Calculated properties

* CoNiCu2 [Pmm2]: GGA-PBE average volume per atom 11.4 Å³ per atom
* LiAlSbNbO6 [No. 6]: vdW-DF-cx average volume per atom 11.9 Å³ per atom
* VWN2 [Pmm2], +2.4% biaxial strain in the (001) plane: SevenNet-l3i5 (machine-learned potential) average volume per atom 9.9 Å³ per atom
* Al3PAsSb [No. 156]: GGA-PBEsol average volume per atom 24.1 Å³ per atom